InGaZnO4 (R3m) with Ti on 11.1% of the Ga sites (1.4×10²¹ cm⁻³), crystal with Ga and Zn in separate layers, periodic array of neutral dopants, at the undoped r2SCAN lattice, no spin-orbit coupling
functional: TASK on r2SCAN geometries
remark: not checked against measurements; dopant states pin the Fermi level, so the carrier count is an estimate
mean energy of the lowest Ti d level in the conduction band (above the valence band edge): 3.91 eV
bottom of the lowest Ti d level in the conduction band (above the valence band edge): 3.84 eV
top of the lowest Ti d level in the conduction band (above the valence band edge): 3.93 eV
filling of the lowest Ti d level in the conduction band: 6 %
share on Ti of the lowest Ti d level in the conduction band: 79 %